| compound | space group | case | functional | remark | result |
|---|---|---|---|---|---|
| a-Si$_2$N$_2$O with NH$_2$, OH and NH surface densities of 1.7, 3.4 and 3.4 nm⁻² | - | B2H6 adsorbed, 1.18 nm² cell, gas at 10 Pa | transition-state theory on HSE06-D3(BJ)//r2SCAN+rVV10 | not checked against measurements; one patch of a glass that a learned potential made; the slab has a lower form | log10 θ$_{eq}$ of the intact molecule at 250 °C, neglecting reactions -7.3 |
| β-Si$_3$N$_4$(0001) surface terminated with 6.0 NH$_2$ and 6.0 NH per nm² | - | band of the antisymmetric N-H stretch of weakly hydrogen-bonded NH2 bonded to Si (one mode per cell) at the reacting site after the step N-MoCl4* + NH3 → N-MoCl3(NH2)* + HCl (earlier: MoCl5 binds at N-H and loses Cl as HCl; one surface proton had also moved), 1.5 nm² cell | PBEsol | not checked against measurements; the product may have lower forms | absolute IR intensity A per cell (E-field perpendicular to the surface) 18 km/mol |
| tetragonal P42/nmc ZrO$_2$ with Si substituting 6.25% of the cations | - | clamped to the polar phase's (001) plane at -2% biaxial strain, in its own lowest orientation, one quasi-random Zr30Si2O64 cell | r2SCAN | the same calculation in r2SCAN+rVV10 missed its lab check | energy referenced to the polar Pca21 film -45.7 meV per formula unit |
| interstitial hydrogen in amorphous Ga$_2$O$_3$ | - | 180-atom sample no. 4 | DD-PBE0 | a learned potential made the glass; the activation energy is too high, to judge by measurements | long-range diffusion barrier relative to the most stable site, q = +1 1.37 eV |
| Ru(0001), with a quarter layer of O in hcp hollows (2×2) | - | removal of one surface atom as Ru(g), 1.01 nm² cell | rev-vdW-DF2//r2SCAN+rVV10 | not checked against measurements; an upper bound | energy required for removal at the least strongly held site found, any ligands being taken from the surface 8.07 eV |
| low-density non-crystalline InGaZnO$_4$ (mass density 4.75 g/cm³) | - | O atom (bonded to 1 Ga and 2 Zn at 1.80 to 2.01 Å), defect-free, quenched sample 6 | r2SCAN with semicore states | such values missed their lab check; a learned potential made the glass | nuclear quadrupole coupling constant C_Q of ¹⁷O 4.03 MHz |
| threefold-coordinated Si with two O and one Si neighbours and an unpaired dangling bond, near the SiO$_2$/Si(001) interface (model 2) | - | 0.9 Å into the amorphous SiO2 from interface 1, total charge 0, reaction: Si• + HCl → Si-Cl + H | HISS | one path at one site in one model; not checked against measurements | reaction energy (negative = exothermic) 0.16 eV |
| Al(CH$_3$)Cl* → Al(CH$_3$)* + Cl* on Rh(211) | - | - | harmonic transition-state theory on optB88-vdW//rev-vdW-DF2 | the same calculation in rev-vdW-DF2 missed its lab check on barriers | log10(k$_f$/s⁻¹) at 200 °C 11.1; log10(k$_f$/s⁻¹) at 300 °C 11.3; log10(k$_f$/s⁻¹) at 400 °C 11.5; log10 of the reverse rate coefficient in s⁻¹ per surface site at 300 °C, for unit coverages of the reacting species 5.8 |
| MoF$_5$ on Si-terminated Mo$_5$Si$_3$(110) | - | - | detailed balance with unit sticking on RPBE//rev-vdW-DF2 | the same calculation in rev-vdW-DF2 missed its lab check on binding energies; some starts fell apart, so it may be short-lived | base-10 logarithm of the desorption rate constant in s⁻¹ at 200 °C 7.4; base-10 logarithm of the desorption rate constant in s⁻¹ at 300 °C 9.4; base-10 logarithm of the desorption rate constant in s⁻¹ at 400 °C 10.8 |
| amorphous ternary oxide containing indium and gallium in a mole ratio of 1 to 1 | - | O atom (bonded to 3 In and 1 Ga at 1.84 to 2.36 Å), defect-free, quenched sample 2 | r2SCAN with semicore states | such values missed their lab check; a learned potential made the glass | nuclear quadrupole coupling constant C_Q of ¹⁷O 2.71 MHz |
| polar o-ZrO$_2$ co-doped on the cation sublattice with Ga (3.12%) and Ta (3.12%) | - | stress-free, one quasi-random Zr30GaTaO64 cell, uniform polarization reversal with the polar and spacer layers swapping roles | r2SCAN+rVV10 | - | mean anion–cation relative displacement 0.547 Å; average dynamical charge per anion along the switching path -1.97 e |
| Os$_2$Al$_3$ | #139 | - | r2SCAN with spin–orbit coupling + Boltzmann transport | the same calculation in r2SCAN missed its lab check | a-axis phonon-limited resistivity at 295 K 15.1 μΩ-cm; electron-phonon resistivity at 295 K along [001] 62.7 μΩ-cm; direction-averaged phonon-limited resistivity at 295 K 20.3 μΩ-cm |
| gaseous SnCpCl3 | - | name: trichloro(cyclopentadienyl)tin | ωB97M-V//ωB97X-D3(BJ) | - | C 2p weight in the hole orbital created by vertical ionization 97 %; RMS radius of the orbital vacated by vertical ionization 1.7 Å |
| In-Ga-Zn oxide (amorphous, 10:1:1 metal atomic ratio) | - | O atom (bonded to 3 In; 2.86 Å from the defect) at an O vacancy holding one H (charge +1; as H on metal; the missing O was bonded to 3 In; nearest metals In at 2.1 Å, In at 2.2 Å, In at 2.3 Å, In at 3.5 Å and In at 3.8 Å) | HSE06 on r2SCAN geometries | such values missed their lab check; a learned potential made the glass | nuclear quadrupole coupling constant C_Q of ¹⁷O 6.21 MHz |
| amorphous In-Ga oxide (In:Ga = 3:1) | - | In atom (bonded to 5 O; to 6 O without the defect; 2.64 Å from the defect) at interstitial H (charge -1; as a hydroxyl; nearest metals In at 2.6 Å, In at 2.6 Å, In at 2.7 Å, Ga at 2.8 Å and Ga at 2.9 Å) | r2SCAN | such values missed their lab check, which had only other elements; a learned potential made the glass; it may ionize in a larger cell; metals trap two of the electrons, and in HSE06 such forms are almost never as stable as charge +1 | quadrupole coupling constant C_Q of ¹¹⁵In 121 MHz; asymmetry parameter η of the electric field gradient tensor 0.67 |
| initially bare Al(100), after adsorbing 9.4 H per nm² | - | reaction H(g) → H(surface), 1.27 nm² cell | r2SCAN+rVV10 | this method missed its lab check | cumulative average reaction energy up to this coverage, starting from zero -2.39 eV |
| Ti in place of one Ir atom 4.6 Å below the stepped Ir(211) surface | - | - | r2SCAN+rVV10 on rescaled rev-vdW-DF2 geometries | the same calculation in rev-vdW-DF2 missed its lab check on pure metals | E$_f$(Ti_Ir) with respect to solid Ti and Ir -2.71 eV |
| bare Si(100) in the p(2×2) buckled-dimer reconstruction | - | C atom (in C2F3O2; bonded to 2 O and C, and to Si of the surface) of reacted CF3COOH (split into C2F3O2 (on Si) and H (on Si)), coverage 0.85 per nm² | PBEsol ΔSCF on r2SCAN+rVV10 geometries | other products may be lower | C 1s XPS binding energy referred to the vacuum level of the surface before adsorption and calibrated to a single measured peak 292.06 eV |
| In-Ga-Zn oxide (amorphous, 3:1:2 metal atomic ratio) | - | Ga atom (neighbours O at 1.83, 1.86 and 1.93 Å; H at 1.58 Å; nearest metal Zn at 2.98 Å; 1.58 Å from the defect) at interstitial H (charge -1; as H on metal; nearest metals Ga at 1.6 Å, In at 2.2 Å, Zn at 3.2 Å, Zn at 3.3 Å and Zn at 3.3 Å) | LAK on r2SCAN geometries | such values missed their lab check; a learned potential made the glass; usually not the lowest form at this charge | ⁷¹Ga NMR quadrupolar coupling parameter C_Q -21.0 MHz; asymmetry parameter η of the electric field gradient tensor 0.82 |
| an isolated pair of neutral Ca and Se atoms | - | lowest electronic state found, classical scattering by the repulsive part of the potential, Ca striking Se at rest, by laboratory energy | scalar-relativistic r2SCAN | not checked against measurements | nuclear stopping cross-section ε$_n$ at an incident energy of 151 eV 271 eV Å²; nuclear stopping cross-section ε$_n$ at an incident energy of 452 eV 480 eV Å²; nuclear stopping cross-section ε$_n$ at an incident energy of 1508 eV 777 eV Å²; nuclear stopping cross-section ε$_n$ at an incident energy of 4523 eV 1150 eV Å² |
| pair of neutral Au and Bi atoms in vacuum | - | lowest electronic state found, relative to the separate atoms | scalar-relativistic r2SCAN | not checked against measurements | interaction potential at an internuclear distance of 0.45 Å 8438.5 eV; interaction potential at an internuclear distance of 0.5 Å 5899.0 eV; interaction potential at an internuclear distance of 0.6 Å 3139.3 eV; interaction potential at an internuclear distance of 0.7 Å 1794.2 eV; interaction potential at an internuclear distance of 0.8 Å 1064.2 eV; interaction potential at an internuclear distance of 0.9 Å 652.5 eV |
| AlN(0001), with three F for every four top Al atoms | - | surface F atom (bonded to Al, and to Al of the adsorbate; level with the adsorbate-free surface's top heavy atom; one of 2 alike) beside reacted AlCl3 (split into AlCl2 (on Al and F) and Cl (on Al)), coverage 1.00 per nm² | HSE06 ΔSCF on r2SCAN+rVV10 geometries | its lab check passed, but had no case like this; the slab has an unscreened polarization field; the slab's own field lowers the top's lines by roughly 0.55 eV against the substrate's; other products may be lower | F 1s XPS binding energy referred to the vacuum level of the surface before adsorption and calibrated to a single measured peak 693.68 eV |
| clean W(100) | - | one impact of a neutral 8 eV He atom, incident along the normal, on a line that passes 0.42 Å from W at the top and 1.76 Å from W 1.5 Å below the top, slab at 0 K | r2SCAN molecular dynamics | one trajectory, not a mean | final E$_k$(remaining atoms) at t = 97 fs 0.15 eV; increase in potential energy at the end of the 97 fs run 0.36 eV; time-integrated power lost through damping to the surrounding solid at the end of the 97 fs trajectory 0.01 eV |
| SiMe4 adsorbed on bare monoclinic ZrO2(-111) | - | coverage 0.75 per nm², intact | HSE06-D3//r2SCAN+rVV10 | not checked against measurements | adsorption energy (negative if bound) -0.82 eV |
| amorphous Ta$_2$O$_5$ with 4.7×10¹⁴ OH/cm² | - | reaction C5H13O2Si* + H2 → C5H14O2Si + H* at a full inhibitor layer of trimethoxy(propyl)silane (bound by Si(nPr)(OMe)3 + H* → SiC5H13O2* + CH4O; 1.6 per nm²), 1.27 nm² cell | r2SCAN+rVV10 | one patch of a glass that a learned potential made; the slab has a lower form | partial charge of the reacting O atom at the transition state from Bader analysis -1.40 e; partial charge of the reacting Si atom at the transition state from Bader analysis 3.18 e |
| gaseous PMe2(NEt2) | - | name: (diethylamino)dimethylphosphine | binary-encounter-Bethe (BEB) theory on Hartree-Fock orbitals with an ωB97M-V threshold | not checked against measurements | total ionisation cross section σ$_{ion}$ for 50 eV electrons 21.1 Å²; total ionisation cross section σ$_{ion}$ for 70 eV electrons 22.3 Å²; total ionisation cross section σ$_{ion}$ for 100 eV electrons 21.6 Å²; total ionisation cross section σ$_{ion}$ for 200 eV electrons 16.9 Å²; total ionisation cross section σ$_{ion}$ for 500 eV electrons 9.84 Å²; total ionisation cross section σ$_{ion}$ for 1000 eV electrons 5.94 Å² |
| a shorted capacitor of polar (Pca21) Hf0.5Zr0.5O2 (001) between Ti-ended TiN(111) electrodes | - | 8 cation planes thick, ordered alloy, rock-salt TiN strained to fit the film, abrupt single-domain model, polarization counted from cubic fluorite, with 1/2 O removed for each outermost cation at its top interface, polarized toward the top interface, planes counted from the interface that the polarization points away from | r2SCAN+rVV10 | not checked against measurements; the film became distorted at an interface | local density of states at the Fermi energy in cation plane 7 0.070 per eV per cation; local density of states at the Fermi energy in cation plane 8 0.40 per eV per cation |
| 3C-SiC | F-43m | Nb on C's site, charge +3, Nb relaxed off the site, like an interstitial beside a vacancy, no free-carrier scattering, 1e20 defects/cm³, 300 K, relaxation-time approximation | r2SCAN + T-matrix and Boltzmann transport | this method missed its lab check on dopants that give free carriers; the defect's scattering is probably a little low; may not be converged in the phonon mesh | 50% accumulation frequency of the lattice thermal conductivity 1.8 THz; phonon MFP at 50% thermal conductivity accumulation 3500 nm |
| gaseous IrCp(C2H4) | - | name: (cyclopentadienyl)(ethylene)iridium | ωB97M-V without VV10//ωB97X-D3(BJ) | not checked against measurements | average static electronic dipole polarizability 16.9 Å³ |
| HfO$_2$/SiO$_2$/(110) Si heterostructure | - | O atom (bonded to 2 Si at 1.61 to 1.62 Å with an angle of 138°; 0.4 Å into the amorphous HfO2 from the SiO2/HfO2 interface nearest the channel's lower face) in a stack | HSE06 | one small model of the interface | IAO partial charge on O in the ground state -0.92 e |
| WSi2 | I4/mmm | interstitial Ag | RPBE on r2SCAN geometries | not checked against measurements; may not be converged with the cell's size | solution energy of Ag relative to bulk Ag 6.92 eV |
| ZnO (P63mc) with La on 6.25% of the Zn sites (2.6×10²¹ cm⁻³) | - | periodic array of neutral dopants, at the undoped r2SCAN lattice, no spin-orbit coupling | TASK on r2SCAN geometries | not checked against measurements | electron Fermi energy (E$_F$ − E$_c$) with the donors replaced by host atoms and their electrons compensated by jellium 1.741 eV |